Calculated properties

## Al₂As₇Ga₂In₃ (No. 160)
DFT-PBEsol results
lowest optical phonon at the zone centre (negative if imaginary): 28.26 cm⁻¹
mean lattice thermal conductivity at 300 K: 13.98 W/(m K)
lattice thermal conductivity across the c axis at 300 K: 16.48 W/(m K)
lattice thermal conductivity along the c axis at 300 K: 8.967 W/(m K)
mean lattice thermal conductivity at 300 K with a single isotope of each element: 14.03 W/(m K)